Calculated properties

MnP-type ZrTe (Pnma) by r2SCAN => field gradient Vzz (Zr) -1.45 ×10²¹ V/m², field gradient's asymmetry (Zr) 0.56, quadrupole coupling size (Zr) 6.18 MHz, highest NQR line (Zr) 1.76 MHz, field gradient Vzz (Te) 3.41 ×10²¹ V/m², field gradient's asymmetry (Te) 0.23